1. nonpolar o-phase (Pbcn) HfO2 (011) film with 3 layers of metal ions and vacuum on both sides, indices based on a 4.9 × 5.7 × 5.2 Å unit cell, bare surfaces: one-shot HSE06 on r²SCAN+rVV10 orbitals and geometries (remark: not checked against measurements) E(parent bulk) − E(monoclinic P21/c bulk) 65.4 meV per cation
2. polar o-phase (Pca21) ZrO2 (101) film with 8 layers of metal ions and vacuum on both sides, polar axis c, each side gains 1 HCl for every 37 Å² cell, face names follow the film's polarization when cut: LDA on r²SCAN+rVV10 geometries (remark: not checked against measurements) E(parent bulk) − E(monoclinic P21/c bulk) 40.1 meV per cation
3. a free-standing (110) film of 6 cation layers cut from tetragonal (P42/nmc) Hf0.5Zr0.5O2, indexed on a 3.6 × 3.6 × 5.2 Å cell, Hf and Zr in alternate planes, with 1 × (O added as a peroxide) on each face per 26 Å² cell: r²SCAN on r²SCAN+rVV10 geometries (remark: not checked against measurements) E(parent bulk) − E(monoclinic P21/c bulk) 114.1 meV per cation